DFT results

crystal  space group  system  method  result
intermetallic NiTi2  Fm-3m  -  DFT (PBEsol)  density of electronic states g(E) within roughly 0.2 eV on either side of the Fermi level 1.795 states/eV per atom; average v_F 2.177 10⁵ m/s
D019 V3Sn  -  P = 2 GPa  DFT-LDA  density of electronic states g(E) within roughly 0.2 eV on either side of the Fermi level 1.317 states/eV per atom
PbSiN2  P-6m2  -  optB88-vdW  density of electronic states g(E) within roughly 0.2 eV on either side of the Fermi level 0.586 states/eV per atom; average v_F 4.494 10⁵ m/s
Sr2FeVO6 (strontium iron vanadium oxide)  P4/mmm  P = 8 GPa  DFT (PBE)  density of electronic states g(E) within roughly 0.2 eV on either side of the Fermi level 0.254 states/eV per atom; DOS spin polarization near E_F -33.96 %; maximum spin magnetic moment on a single atom 2.649 μ_B
Cd2CaN2 (cadmium calcium nitride)  I4/mmm  -  DFT (PBEsol)  density of electronic states g(E) within roughly 0.2 eV on either side of the Fermi level 0.442 states/eV per atom
Nb4CN2  I4/mmm  (001)-plane biaxial strain: -0.75%  DFT (PBE)  density of electronic states g(E) within roughly 0.2 eV on either side of the Fermi level 0.474 states/eV per atom; energy relative to the unstrained structure 2.873 meV/atom; average in-plane stress (tensile positive) -4.809 GPa
intermetallic Fe2RhCo  Cmmm  (100)-plane biaxial strain: +1%  DFT (PBE)  density of electronic states g(E) within roughly 0.2 eV on either side of the Fermi level 0.813 states/eV per atom; DOS spin polarization near E_F -66.88 %; maximum spin magnetic moment on a single atom 3.013 μ_B
rock-salt ZrC  Fm-3m  P = 10 GPa  DFT (PBE)  density of electronic states g(E) within roughly 0.2 eV on either side of the Fermi level 0.149 states/eV per atom